DFT results

the surface reaction IrCl(CO)3_ads → Ir(CO)3_ads + Cl_ads on single-crystal Ir(111) was studied in rev-vdW-DF2 (remark: it probably has a faster way to split), where its Ir-Cl distance in the transition state (breaking bond) equals 2.79 Å, its magnitude of the transition state's imaginary frequency (rigid slab) equals 62 cm-1, its net Bader charge on the adsorbate in the transition state equals -0.47 e and its zero-point correction to the forward barrier equals -0.01 eV.